Calculated properties

the TiO(C9H6NO)(OH)3²⁻ ion in water solution (octahedral, singlet, ligand bound by 1 phenolic O and 1 ring N; ligand, in any protonation state: 8-hydroxyquinolinate) was studied in ωB97M-V/SMD//B3LYP-D4 with 12 explicit outer waters, where its total outer-water charge (IAO) equals -0.75 e.

Within ωB97M-V/SMD//B3LYP-D4 with 12 explicit outer waters, [Au(C2H3O2)(OH)]⁻(aq) (linear, singlet, ligand bound by 1 carboxyl O; ligand, in any protonation state: acetate) is found to have a total outer-water charge (IAO) of -0.36 e.

Within ωB97M-V/SMD//B3LYP-D4 with 12 explicit outer waters, the [Ga(C6H5N3)2(H2O)4]3+ cation in aqueous media (octahedral, singlet, ligand bound by 2 ring N, protonated at ring N ×2; ligand, in any protonation state: benzotriazole) is found to have a total outer-water charge (IAO) of 0.77 e.

aqueous-phase [Pd(C2H6NO)(H2O)2]+ (square planar, singlet, ligand bound by 1 alcohol O and 1 amine N; ligand, in any protonation state: ethanolamine) was studied in ωB97M-V/SMD//B3LYP-D4 with 12 explicit outer waters, where its total outer-water charge (IAO) equals 0.18 e.

Within ωB97M-V/SMD//B3LYP-D4 with 12 explicit outer waters, aqueous [NbOBr(OH)2(H2O)2] (octahedral, singlet) is found to have a total outer-water charge (IAO) of 0.26 e.